r2SCAN+rVV10 predicts that an unsupported 8-cation-layer (101) slab cleaved from ferroelectric o-Hf<sub>0.5</sub>Zr<sub>0.5</sub>O<sub>2</sub> (Pca21) (polar axis c, Hf and Zr in alternate planes, with 5 H2O taken up on each face per 37 Å² cell) (remark: not checked against measurements) has a percentage change from bulk in the separation of cation layers 1 and 2 (labelled from the positively polarised face) of -7.7 %, a percentage change from bulk in the separation of cation layers 2 and 3 (labelled from the positively polarised face) of 2.5 %, a percentage change from bulk in the separation of cation layers 3 and 4 (labelled from the positively polarised face) of 1.3 %, a percentage change from bulk in the separation of cation layers 4 and 5 (labelled from the positively polarised face) of 0.8 %, a percentage change from bulk in the separation of cation layers 5 and 6 (labelled from the positively polarised face) of 1.0 % and a percentage change from bulk in the separation of cation layers 6 and 7 (labelled from the positively polarised face) of 0.7 %.
r2SCAN+rVV10 predicts that a free-standing (100) film of 6 cation layers cut from polar orthorhombic (Pca21) ZrO2 (polar axis c, with 2 HCl taken up on each face per 26 Å² cell) (remark: not checked against measurements) has a bulk-referenced out-of-plane strain between cation planes 1 and 2 (labeled from the surface, two-face average) of 0.8 %, a bulk-referenced out-of-plane strain between cation planes 2 and 3 (labeled from the surface, two-face average) of 0.3 % and a bulk-referenced out-of-plane strain between cation planes 3 and 4 (labeled from the surface, two-face average) of 0.2 %.
r2SCAN+rVV10 predicts that a freestanding HfO<sub>2</sub> membrane with (001) faces and 6 cation layers, derived from the antipolar orthorhombic Pbca polymorph (indexed on a 10.0 × 5.2 × 5.0 Å cell, with 2 × (O replaced by 2 F) on each face per 52 Å² cell) (remark: not checked against measurements) has a bulk-referenced out-of-plane strain between cation planes 1 and 2 (labeled from the surface, two-face average) of -6.2 %, a bulk-referenced out-of-plane strain between cation planes 2 and 3 (labeled from the surface, two-face average) of 1.4 % and a bulk-referenced out-of-plane strain between cation planes 3 and 4 (labeled from the surface, two-face average) of -0.3 %.
r2SCAN+rVV10 gives a free-standing α-PbO<sub>2</sub>-type (Pbcn) TiO<sub>2</sub>(001) slab with 7 cation layers (indexed on a 4.5 × 5.5 × 4.9 Å cell, bare) (remark: this method missed its lab check) a bulk-referenced out-of-plane strain between cation planes 1 and 2 (labeled from the surface, two-face average) of -3.1 %, a bulk-referenced out-of-plane strain between cation planes 2 and 3 (labeled from the surface, two-face average) of 1.7 % and a bulk-referenced out-of-plane strain between cation planes 3 and 4 (labeled from the surface, two-face average) of -0.5 %.